Simulation summary

- Ga4AlInN2As4 (P1): r2SCAN density of states within about 0.4 eV of the Fermi level 0.035 states/eV per atom, highest zone-centre vibration of the computed cell 653.0 cm⁻¹, energy of mixing from Ga2AlNAs2 and Ga2InNAs2 in the Cm structure 6.552 meV/atom
- Mn3MgSeTe3 (C2): LDA volume 26.7 Å³/atom
- Ta4Ti2N3 (Cm): r2SCAN mean distance from the Ta site to its 3 nearest neighbours 2.148 Å
- A-type yttrium sesquioxide, +5.4% shear deformation between [0001] and [11-20]: HSE06 calculated band gap 5.70 eV [measured: unstrained Y2O3 (Ia-3): band gap 5.6 eV (approximate)]
- PtCa2Se (P4/mmm), at the lattice parameters of Ba2PtSe: RS-DDH calculated band gap 1.49 eV
- magnesium selenide (P3m1): r2SCAN density 3.261 g/cm³, mean distance to the nearest neighbour 2.574 Å, lattice constant a 4.216 Å, lattice constant c 20.50 Å, mean distance from the Se site to its 4 nearest neighbours 2.575 Å [measured: MgSe (rock salt, Fm-3m): density 4.21 g/cm³]
- Ta2NbC2 (R-3m): HSE06 (remark: without LO-TO splitting) highest zone-center phonon 658 cm-1
- IrLiTl2Cl6 (I4/m): HSE06 elastic Debye temperature 127.5 K